Computed values

When W impurity in cubic Ta in Im-3m, #229 is calculated with RPBE on r²SCAN geometries (remark: the same calculation in r2SCAN missed its lab check on differences between solutes), the equilibrium activation enthalpy of vacancy-assisted diffusion, with its most stable site as the zero of energy is 4.24 eV. When the intermediate in the aqueous cleavage of the Si-O bond of Si(CH3)3-OSiH3 (a cluster model of a low-k organosilicate) by OH⁻ (3 further explicit waters, etchant at 1 mol/L, associative path; at this point: adduct) is calculated with B3LYP-D4/C-PCM, the Si-O bond distance (bond to the leaving group) is 1.997 Å. When a Ga atom (neighbours O at 1.85, 1.85, 1.86 and 1.92 Å; nearest metal Zn at 3.03 Å; 2.94 Å from the defect) at interstitial H (charge 0; as H on metal; nearest metals Zn at 1.7 Å, Zn at 2.8 Å, Ga at 2.9 Å, In at 3.2 Å and In at 3.3 Å) in a-In–Ga–Zn–O with cation ratio In:Ga:Zn = 2:1:2 is calculated with LAK on r²SCAN geometries (remark: a learned potential made the glass; the structure isn't a minimum in HSE06; this form is never the stable one in HSE06), the l = 0 component of the spin population in the atom's PAW augmentation sphere is -0.001 electrons, the atomic p spin population (PAW sphere) is -0.002 electrons and the d contribution to the atomic spin moment inside the PAW sphere is 0.000 electrons. We ran rev-vdW-DF2 on CH adsorbed on NiAl(110) exposing both Al and Ni atoms and found that its net atoms-in-molecules (AIM) charge of the adsorbate is -1.45 e, its ΔΦ_ads at an area of 0.94 nm² per adsorbate is -0.12 eV and its largest harmonic frequency of the adsorbed species is 2914 cm⁻¹. We ran LAK on r²SCAN geometries on an O atom (bonded to 2 In, 1 Ga and 1 Zn; 3.18 Å from the defect) at an O vacancy holding one H (charge -1; as H on metal; the missing O was bonded to 4 In; nearest metals In at 1.9 Å, In at 2.0 Å, In at 2.3 Å, In at 2.3 Å and Ga at 3.5 Å) in amorphous In-Ga-Zn oxide (In:Ga:Zn = 3:1:2) (remark: such values missed their lab check; a learned potential made the glass; metals trap two of the electrons, and in HSE06 such forms are almost never as stable as charge +1) and found that its electric quadrupole coupling constant C_Q of the O-17 nucleus is -2.59 MHz. We ran rev-vdW-DF2//r²SCAN+rVV10 on the reaction SiCl4 → SiCl3* + Cl* on a-Al2O3 with an OH site density of 7.2 sites/nm² (1.11 nm² supercell) (remark: r2SCAN+rVV10 missed its lab check on barriers; a higher saddle may lie on the way; includes a surface proton's move; one patch of a glass that a learned potential made; other bonds change too; the slab has a lower form) and found that its E_a from the adsorbed state is 0.22 eV. When charge-compensated Gd-doped tetragonal Hf0.5Zr0.5O2 (P42/nmc) with Gd on 12.5% of cation sites and vacancies on 3.12% of O sites (σ = 0, single SQS configuration, Hf14Zr14Gd4O62) is calculated with DFT (PBEsol) (remark: the same calculation in r2SCAN+rVV10 missed its lab check; the tetragonal cell is distorted, and is tetragonal only on average; nearer to cubic than to tetragonal), the mean strain-clamped static permittivity, electronic plus ionic is 32.3, the lowest principal static dielectric constant at constant strain is 27.1, the ε_2^S (static, ε_1^S ≤ ε_2^S ≤ ε_3^S, principal values) is 33.3 and the greatest principal value of the static relative permittivity tensor at zero strain change is 36.4. We ran CCSD(T)//PBE0-D3(BJ) on the gas-phase reaction Hf(NMe2)3(OEt) → Hf(NMe2)3(OH) + C2H4 (remark: not checked against measurements) and found that its enthalpy of activation, ΔH‡, at T = 298 K for one step is 280.2 kJ mol⁻¹. When N_i in wurtzite ZnO (charge +2, spin 1/2, about Cs symmetry, nucleus: Zn with 3 O at 1.92 to 1.93 Å, 2.92 Å from the atom with the most spin, mean of 2 alike) is calculated with hybrid DFT (HSE06) (remark: this charge is never the stable one; the isotropic part lacks core polarization), the ⁶⁷Zn isotropic hyperfine interaction A_iso is 3.94 MHz and the ⁶⁷Zn dipolar hyperfine coupling T (A∥ = a_iso + 2T) is 0.56 MHz. We ran B2GP-PLYP-D3(BJ)//ωB97X-D3(BJ) on the gas-phase dissociative electron attachment e⁻ + Ta(NtBu)(OH)2 → Ta(OH)2⁻ + NtBu (remark: not checked against measurements; spin-contaminated) and found that its 0 K thermochemical threshold energy is 5.62 eV. When a Ga atom (bonded to 5 O; 3.41 Å from the defect) at an O vacancy holding two H (charge 0; as two H on metals; the missing O was bonded to 1 In and 2 Ga; nearest metals Ga at 1.9 Å, In at 2.4 Å, In at 3.1 Å, Ga at 3.3 Å and Ga at 3.4 Å) in amorphous ternary oxide containing indium and gallium in a mole ratio of 1 to 2 is calculated with LAK on r²SCAN geometries (remark: such values missed their lab check; a learned potential made the glass; includes a lasting rearrangement of the glass), the ⁷¹Ga quadrupole coupling C_Q (eQV_zz/h) is -14.9 MHz. When the gas-phase dissociation CoCl2(NCMe)⁻ (in loosely held pieces) → CoCl2⁻ + MeCN (NCMe: acetonitrile) is calculated with ωB97M-V//ωB97X-D3(BJ) (remark: not checked against measurements), the E_diss at 0 K is 0.44 eV.